Task: estimate the HSE06 ΔSCF on HSE06+D3(BJ) geometries result for an S atom (bonded to 3 Mo at 2.35 to 2.37 Å; 3.1 Å from the defect's centre; 1.5 Å into the monolayer MoS2 from the other interface) at an S vacancy (charge -2; spin moment 2 μB; 1.5 Å into the monolayer MoS2 from the interface) in a stack of amorphous HfO2 on monolayer MoS2 (remark: atoms' shifts narrowly missed their lab check; one small model of the interface; the mean of any spin-split line).
Answer: S 2p XPS shift relative to the mean line of pristine monolayer MoS2 -1.00 eV

Q: What does ωB97X-D3(BJ) give for the protonolysis reaction AlF3(g) + CH3CH2OH(g) → Al(CH3CH2O)F2(g) + HF(g)?
A: The reaction entropy change ΔS at 298 K and a pressure of 1 bar is -2.7 J/(mol K) and the zero-point energy correction to the reaction enthalpy is -6.0 kJ mol⁻¹.

Q: What does HSE06 on r²SCAN geometries give for an O atom (bonded to 1 In and 2 Ga; 3.95 Å from the defect) at interstitial H (charge -1; as H on metal; nearest metals In at 1.8 Å, Zn at 1.9 Å, Ga at 2.3 Å, In at 2.6 Å and In at 3.5 Å) in amorphous multicomponent oxide with In, Ga and Zn cations in a mole ratio of 2:3:1 (remark: such values missed their lab check; a learned potential made the glass; usually not the lowest form at this charge; includes a lasting rearrangement of the glass)?
A: The electric quadrupole coupling constant C_Q of the O-17 nucleus is 3.48 MHz.

Task: estimate the DFT-r2SCAN result for the 12 non-hydroxyl O atoms (those within 4 Å of the defect) at interstitial H (charge -1; as a hydroxyl; nearest metals Ga at 2.4 Å, In at 2.6 Å, Ga at 2.8 Å, In at 3.0 Å and In at 3.1 Å) in a-InGaO (In:Ga = 2:1) (remark: not checked against measurements; a learned potential made the glass; metals trap two of the electrons, and in HSE06 such forms are almost never as stable as charge +1; without the cell's charged background, about 0.2 eV higher per unit of positive charge).
Answer: mean O 1s ΔBE (initial state, same atoms, defective minus defect-free) -0.24 eV

Q: What does DFT-r2SCAN give for vacancy-assisted Os migration in ZrC in Fm-3m, cubic (substituting for C, as a complex with a vacant C site) (remark: this method missed its lab check)?
A: The activation energy of diffusion at a fixed vacancy concentration is 1.66 eV.

Q: What does HSE06 on r²SCAN geometries give for an O atom (bonded to 1 In, 1 Ga and 1 Zn; 2.95 Å from the defect) at interstitial H (charge -1; as H on metal; nearest metals Zn at 1.6 Å, In at 1.9 Å, In at 2.8 Å, Ga at 3.1 Å and In at 3.4 Å) in amorphous In-Ga-Zn oxide (In:Ga:Zn = 3:2:1) (remark: such values missed their lab check; a learned potential made the glass; usually not the lowest form at this charge; includes a lasting rearrangement of the glass)?
A: The electric quadrupole coupling constant C_Q of the O-17 nucleus is 5.85 MHz.

Q: What does DFT-HSE06 give for Al on Hf's site next to Ta on Hf's site in monoclinic HfO2 in P21/c (charge +1, spin 1/2, about C1 symmetry, nucleus: Ta with 7 O at 1.95 to 2.24 Å, part of the defect, 4.04 Å from the atom with the most spin) (remark: transition-metal guests' couplings missed their lab check; a lower, rearranged state exists; the isotropic part lacks core polarization; in a test radical the isotropic part was over 25% off the all-electron value)?
A: The ¹⁸¹Ta anisotropic hyperfine parameter b (A∥ = a + 2b) is 0.28 MHz.

Q: What does DFT-r2SCAN give for an O atom (bonded to 1 In and 2 Ga at 1.83 to 2.17 Å) in amorphous multicomponent oxide with In, Ga and Zn cations in a mole ratio of 1:3:2 (pristine structure from quench run 6) (remark: such values missed their lab check; a learned potential made the glass)?
A: The electric quadrupole coupling constant C_Q of the O-17 nucleus is 4.53 MHz and the η (EFG) is 0.58.

Q: What does rev-vdW-DF2 give for an ordered monolayer of the phosphonic acid C6H7O3P (R-PO(OH)2 → RPO3* + H2, R = phenyl) on bare Ni(111) surface (remark: this kind of calculation missed its lab check)?
A: The grafting density σ with minimum energy per molecule (σ = 3.21, 3.85 or 4.81) is 3.85 molecules/nm².

Task: estimate the ωB97M-V/SMD//B3LYP-D4 result for the aqueous cleavage of the Ge-H bond of Ge(SiH3)3-H (a cluster model of SiGe) by OH⁻ with N(CH3)4⁺ (3 further explicit waters, etchant at 1 mol/L, its parts already together, direct path with no adduct) (remark: this method missed its lab check; rough, as its top isn't a saddle; ωB97M-V's barriers for Ge and SiGe are far above those from measured etch rates).
Answer: in vacuo electronic energy contribution to the free energy of activation at 25 °C 61.3 kJ mol⁻¹, continuum solvation contribution to ΔG‡ at 25 °C 9.7 kJ mol⁻¹, vibrational zero-point term in the activation Gibbs energy at T = 25 °C -4.4 kJ mol⁻¹, thermal enthalpy contribution to ΔG‡ at 25 °C 2.7 kJ mol⁻¹ and entropic contribution (−TΔS‡) to the Gibbs free energy of activation at 25 °C 48.3 kJ mol⁻¹

Task: estimate the HSE06 on r²SCAN+rVV10 geometries result for Tb-doped polar orthorhombic Hf0.5Zr0.5O2 (Pca2₁) with Tb on 6.25% of cation sites and charge-compensating vacancies on 1.56% of O sites (σ = 0, Hf15Zr15Tb2O63 SQS (one configuration), lowest path found for P reversal of 32 f.u., no constraint on the path) (remark: 4f levels left out).
Answer: calculated band gap Eg (at the transition state) 5.29 eV

Task: estimate the binary-encounter-Bethe (BEB) theory on Hartree-Fock orbitals with an ωB97M-V threshold result for gaseous NiCl2(cod) (name: dichloro(1,5-cyclooctadiene)nickel) (remark: not checked against measurements).
Answer: total ionization cross section at an incident electron energy of 10 eV 0.0524 Å²

Task: estimate the HISS result for V_N near the SiO2/GaN interface on the polar faces of GaN (3.2-Å depth in GaN relative to interface 2, (000-1) (N-polar) GaN face adjoining SiO2, bonded to 4 Ga atoms) (remark: one site in one model; shallow levels aren't counted).
Answer: equilibrium trap charge state with the Fermi level at Ev of GaN 3 e and lowest-energy charge state with the Fermi level at the GaN CBM -1 e

Task: estimate the r²SCAN+rVV10 result for the short-circuited Au/KNbO3/Au heterostructure (tetragonal P4mm film, all layers (001)-oriented) (film 16 cation planes thick, bottom/top terminal layers NbO2/KO, fcc Au electrodes adopting the film's in-plane lattice parameter, abrupt, single-domain, polarization directed toward the upper interface, layer count begins at the interface the polarization points away from) (remark: not checked against measurements).
Answer: out-of-plane polar cation–anion displacement in cation layer 7 0.19 Å, out-of-plane polar cation–anion displacement in cation layer 8 0.15 Å, out-of-plane polar cation–anion displacement in cation layer 9 0.19 Å, out-of-plane polar cation–anion displacement in cation layer 10 0.15 Å, out-of-plane polar cation–anion displacement in cation layer 11 0.19 Å and out-of-plane polar cation–anion displacement in cation layer 12 0.15 Å

Q: What does DFT-r2SCAN give for Ag diffusing interstitially in VN in P-6m2, hexagonal (remark: not checked against measurements; a lower path may be missing)?
A: The Em (3D) is 1.26 eV, the solution energy at the highest saddle point, relative to bulk Ag is 16.62 eV and the interstitial migration energy Em along a path that never takes a substitutional site is 1.00 eV.

Q: What does r²SCAN+rVV10 give for the point defect C_{Sb} in Al2SbAs in P-4m2, tetragonal (atomically ordered alloy)?
A: The Bader charge on C for defect charge state q = -1 is -2.91 e.